DFT results

compound & case & method & remark & W 4f7/2 core-electron binding energy (CEBE) from E_F on a scale anchored to one measured line [eV] & W 4f7/2 chemical shift referenced to the substrate's own W 4f7/2 line [eV] \\
\hline
W(110) (clean surface) & surface W atom (bonded to 10 W, and to Si of the adsorbate; level with the adsorbate-free surface's top heavy atom) beside the adsorbed product of the step SiMe3(NMe2) → SiMe3* + NMe2*, at a coverage of 0.88/nm² & PBEsol ΔSCF on r2SCAN+rVV10 geometries & its lab check passed, but had no case like this; the product may have lower forms & 31.05 & -0.34 \\